Simulation summary

Q: What does HSE06+SOC give for the gallium arsenide–Al0.5625Ga0.4375As0.3125P0.6875 heterointerface on GaAs(001)?
A: The conduction band discontinuity ΔEc (positive if higher in Al0.5625Ga0.4375As0.3125P0.6875) is 0.011 eV, the valence band discontinuity ΔEv (positive if higher in GaAs) is 0.515 eV, the calculated band gap of GaAs is 1.304 eV and the calculated band gap of Al0.5625Ga0.4375As0.3125P0.6875 is 1.830 eV.

Task: estimate the a dielectric-dependent hybrid+SOC result for the β-Al0.25Ga1.75O3–β-Al1.25Ga0.75O3 heterointerface on β-Al0.75In0.25GaO3(010).
Answer: conduction band discontinuity ΔEc (positive if higher in β-Al1.25Ga0.75O3) 1.023 eV, calculated band gap of β-Al0.25Ga1.75O3 5.261 eV and calculated band gap of β-Al1.25Ga0.75O3 6.400 eV

Q: What does a dielectric-dependent hybrid+SOC give for the Ca0.5Pb0.5TiO3–BaZr0.5Ti0.5O3 heterointerface on CaHfO3(001) (remark: this method failed a lab check: barrier for electrons)?
A: The conduction band discontinuity ΔEc (positive if higher in BaZr0.5Ti0.5O3) is 0.445 eV.

Task: estimate the HSE06+SOC result for the indium arsenide–Al0.3125Ga0.6875As0.0625Sb0.9375 heterointerface on InAs(001).
Answer: conduction band discontinuity ΔEc (positive if higher in Al0.3125Ga0.6875As0.0625Sb0.9375) 1.122 eV, valence band discontinuity ΔEv (positive if higher in InAs) -0.447 eV, calculated band gap of InAs 0.300 eV and calculated band gap of Al0.3125Ga0.6875As0.0625Sb0.9375 0.975 eV

Task: estimate the a dielectric-dependent hybrid+SOC result for the strontium hafnate–Sr0.5Pb0.5SnO3 heterointerface on NdScO3(001) (remark: this method failed a lab check: barrier for electrons).
Answer: conduction band discontinuity ΔEc (positive if higher in Sr0.5Pb0.5SnO3) -2.054 eV

Q: What does HSE06+SOC give for Al0.9375Ga0.0625N/In0.125Al0.875N on GaN(0001)?
A: The conduction band discontinuity ΔEc (positive if higher in In0.125Al0.875N) is -0.610 eV, the calculated band gap of Al0.9375Ga0.0625N is 4.930 eV and the calculated band gap of In0.125Al0.875N is 4.338 eV.

Q: What does HSE06+SOC give for the In0.4375Ga0.5625P–aluminum arsenide heterointerface on GaAs(001)?
A: The conduction band discontinuity ΔEc (positive if higher in AlAs) is -0.077 eV, the valence band discontinuity ΔEv (positive if higher in In0.4375Ga0.5625P) is 0.094 eV, the calculated band gap of In0.4375Ga0.5625P is 1.955 eV and the calculated band gap of AlAs is 1.971 eV.

Q: What does HSE06+SOC give for the AlP0.6875Sb0.3125–germanium heterointerface on GaAs(110) (remark: this method failed a lab check: barrier for electrons)?
A: The conduction band discontinuity ΔEc (positive if higher in Ge) is 0.175 eV.

Q: What does a dielectric-dependent hybrid+SOC give for BiAlO3/LaAlO3 on LaAlO3(001) (remark: this method failed a lab check: barrier for electrons)?
A: The conduction band discontinuity ΔEc (positive if higher in LaAlO3) is 1.765 eV.

Task: estimate the HSE06+SOC result for the Hg0.125Zn0.6875Cd0.1875S–germanium heterointerface on Ge(110) (remark: this method failed a lab check: barrier for electrons).
Answer: conduction band discontinuity ΔEc (positive if higher in Ge) 0.357 eV

Q: What does HSE06+SOC give for ZnTe/Hg0.125Cd0.875Se on ZnTe(001)?
A: The conduction band discontinuity ΔEc (positive if higher in Hg0.125Cd0.875Se) is -1.513 eV, the valence band discontinuity ΔEv (positive if higher in ZnTe) is 0.655 eV, the calculated band gap of ZnTe is 1.989 eV and the calculated band gap of Hg0.125Cd0.875Se is 1.132 eV.

Q: What does HSE06+SOC give for GaAs/Al0.625Ga0.375As0.9375P0.0625 on GaAs(001)?
A: The conduction band discontinuity ΔEc (positive if higher in Al0.625Ga0.375As0.9375P0.0625) is 0.269 eV, the valence band discontinuity ΔEv (positive if higher in GaAs) is 0.390 eV, the calculated band gap of GaAs is 1.304 eV and the calculated band gap of Al0.625Ga0.375As0.9375P0.0625 is 1.963 eV.

Q: What does HSE06+SOC give for the gallium antimonide–CdS0.625Te0.375 heterointerface on InAs(110) (remark: this method failed a lab check: barrier for electrons)?
A: The conduction band discontinuity ΔEc (positive if higher in CdS0.625Te0.375) is -0.552 eV.

Q: What does a dielectric-dependent hybrid+SOC give for LaLuO3/Ba0.5Sr0.5ZrO3 on LaLuO3(001) (remark: this method failed a lab check: barrier for electrons)?
A: The conduction band discontinuity ΔEc (positive if higher in Ba0.5Sr0.5ZrO3) is -1.746 eV.

Q: What does HSE06+SOC give for the Si0.0625Ge0.9375–Si0.46875Ge0.53125 heterointerface on Si0.25Ge0.75(001)?
A: The conduction band discontinuity ΔEc (positive if higher in Si0.46875Ge0.53125) is -0.272 eV, the valence band discontinuity ΔEv (positive if higher in Si0.0625Ge0.9375) is 0.330 eV, the calculated band gap of Si0.0625Ge0.9375 is 0.778 eV and the calculated band gap of Si0.46875Ge0.53125 is 0.836 eV.

Q: What does HSE06+SOC give for ZnTe/Hg0.375Cd0.625Se on GaSb(001)?
A: The conduction band discontinuity ΔEc (positive if higher in Hg0.375Cd0.625Se) is -1.774 eV, the valence band discontinuity ΔEv (positive if higher in ZnTe) is 0.520 eV, the calculated band gap of ZnTe is 1.959 eV and the calculated band gap of Hg0.375Cd0.625Se is 0.705 eV.

Q: What does HSE06+SOC give for the InP0.625Sb0.375–indium arsenide heterointerface on InAs(110)?
A: The conduction band discontinuity ΔEc (positive if higher in InAs) is -0.444 eV, the valence band discontinuity ΔEv (positive if higher in InP0.625Sb0.375) is 0.197 eV, the calculated band gap of InP0.625Sb0.375 is 0.546 eV and the calculated band gap of InAs is 0.300 eV.

Q: What does a dielectric-dependent hybrid+SOC give for the lanthanum scandate–Ba0.5Pb0.5Hf0.75Ti0.25O3 heterointerface on PrScO3(001) (remark: this method failed a lab check: barrier for electrons)?
A: The conduction band discontinuity ΔEc (positive if higher in Ba0.5Pb0.5Hf0.75Ti0.25O3) is -1.884 eV.

Task: estimate the HSE06+SOC result for the GaAs0.5625P0.4375–Al0.875Ga0.125As0.4375P0.5625 heterointerface on GaAs0.1875P0.8125(001).
Answer: conduction band discontinuity ΔEc (positive if higher in Al0.875Ga0.125As0.4375P0.5625) -0.513 eV, valence band discontinuity ΔEv (positive if higher in GaAs0.5625P0.4375) 0.602 eV, calculated band gap of GaAs0.5625P0.4375 1.848 eV and calculated band gap of Al0.875Ga0.125As0.4375P0.5625 1.937 eV

Q: What does HSE06+SOC give for InAs0.375P0.625/In0.875Al0.125As on GaSb(110)?
A: The conduction band discontinuity ΔEc (positive if higher in In0.875Al0.125As) is -0.043 eV, the valence band discontinuity ΔEv (positive if higher in InAs0.375P0.625) is -0.132 eV, the calculated band gap of InAs0.375P0.625 is 0.579 eV and the calculated band gap of In0.875Al0.125As is 0.404 eV.

Task: estimate the a dielectric-dependent hybrid+SOC result for the Ba0.5Sr0.5Sn0.5Ti0.5O3–Ba0.5Sr0.5Hf0.75Ti0.25O3 heterointerface on Ba0.5Sr0.5Sn0.5Ti0.5O3(001) (remark: this method failed a lab check: barrier for electrons).
Answer: conduction band discontinuity ΔEc (positive if higher in Ba0.5Sr0.5Hf0.75Ti0.25O3) -0.523 eV

Task: estimate the HSE06+SOC result for the Al0.4375Ga0.5625As0.4375P0.5625–In0.125Al0.625Ga0.25As0.125P0.875 heterointerface on GaAs(110).
Answer: conduction band discontinuity ΔEc (positive if higher in In0.125Al0.625Ga0.25As0.125P0.875) -0.175 eV, valence band discontinuity ΔEv (positive if higher in Al0.4375Ga0.5625As0.4375P0.5625) 0.252 eV, calculated band gap of Al0.4375Ga0.5625As0.4375P0.5625 1.958 eV and calculated band gap of In0.125Al0.625Ga0.25As0.125P0.875 2.035 eV

Q: What does HSE06+SOC give for the InAs0.875Sb0.125–In0.3125Ga0.6875As0.1875Sb0.8125 heterointerface on InAs(001)?
A: The conduction band discontinuity ΔEc (positive if higher in In0.3125Ga0.6875As0.1875Sb0.8125) is 0.591 eV, the valence band discontinuity ΔEv (positive if higher in InAs0.875Sb0.125) is -0.426 eV, the calculated band gap of InAs0.875Sb0.125 is 0.136 eV and the calculated band gap of In0.3125Ga0.6875As0.1875Sb0.8125 is 0.301 eV.

Task: estimate the HSE06+SOC result for the zinc selenide–Cd0.6875Mg0.3125S heterointerface on GaAs(001).
Answer: conduction band discontinuity ΔEc (positive if higher in Cd0.6875Mg0.3125S) -0.453 eV, valence band discontinuity ΔEv (positive if higher in ZnSe) 0.817 eV, calculated band gap of ZnSe 2.318 eV and calculated band gap of Cd0.6875Mg0.3125S 2.682 eV